## SrZrGe₂O₇ (space group C2)
DFT-r2SCAN results
total magnetic moment per atom: 0.00 μB/atom

## hexagonal GaTe
DFT-r2SCAN results
optical permittivity ε_opt: 8.32
experimental value: GaTe (C2/m): electronic permittivity = 6.2

## LiSb₂Te₄ (space group R3̄m)
r2SCAN+rVV10 results
degree of current spin polarization (negative when minority-spin dominated): 0.00 %
rms group velocity of electrons at the Fermi energy: 5.31 10⁵ m/s
smallest principal value of the plasma frequency tensor: 2.27 eV
ρλ: 29.7 10⁻¹⁶ Ω m²
best-axis ρλ product: 24.9 10⁻¹⁶ Ω m²
ρ × λ (worst-case axis): 48.5 10⁻¹⁶ Ω m²

## NaCuZrSe₃ (space group Pnma)
DD-RSH-CAM with spin-orbit coupling results
calculated difference between the lowest direct and fundamental band gaps (E_dir − Eg) in DD-RSH-CAM: 0.00 eV